[HSE06] JBW zeolite silica, neutral vacancy on the silicon sublattice (site 2 of 2), calculated in a cell of 36 atoms: calculated largest gap near E_F = 3.052 eV, calculated energy gap between occupied and unoccupied states = 2.997 eV, total spin moment per cell = 4 μ_B, maximum atom-resolved spin moment = 0.757 μ_B; vs expt.: undoped SiO2 (quartz, P3121): band gap 9.0 eV (approximate)